Calculated properties

Calculations on a free-standing (111) film of 5 cation layers cut from cubic (fluorite, Fm-3m) CeO2 (with 3 × (O replaced by NH) on each face per 51 Å² cell) with r²SCAN+rVV10 (remark: not checked against measurements) yield a surface stress σ$_{s}$ parallel to the 7.67 Å side of the cell (+ tensile, − compressive) of 2.45 N/m, a surface stress σ$_{s}$ perpendicular to the 7.67 Å cell vector (negative if compressive) of 2.44 N/m and a magnitude of the surface shear stress along the 7.67 Å cell edge of 0.01 N/m.